amorphous InGaZnO4, Zn atom (neighbours O at 1.92, 2.00 and 2.01 Å; nearest metal Ga at 2.89 Å; 1.97 Å from the defect) at an O vacancy holding one H (charge 0; as H on metal; the missing O was bonded to 1 Ga and 2 Zn; nearest metals Zn at 1.8 Å, Ga at 1.9 Å, Zn at 2.0 Å, Zn at 2.7 Å and Zn at 3.3 Å)
functional: LAK on r2SCAN geometries
remark: not checked against measurements; a learned potential made the glass; it may ionize in a larger cell; the isotropic part lacks core polarization; this form is never the stable one in HSE06
isotropic ⁶⁷Zn hyperfine coupling: 57.5 MHz
principal ⁶⁷Zn hyperfine value (smallest in size): 49.9 MHz
principal ⁶⁷Zn hyperfine value (middle in size): 52.1 MHz
principal ⁶⁷Zn hyperfine value (largest in size): 70.5 MHz